clean (111) surface of copper, S atom (in O2S; bonded to 2 O) of reacted SO2Cl2 (split into O2S (on Cu) and 2 × Cl (on Cu)), adsorbed at an areal density of 1.14/nm² by r2SCAN+rVV10 (remark: other products may be lower) -> internuclear distance of the sulfur-oxygen bond 1.50 Å, perpendicular height above the outermost heavy atom of the adsorbate-free substrate 2.9 Å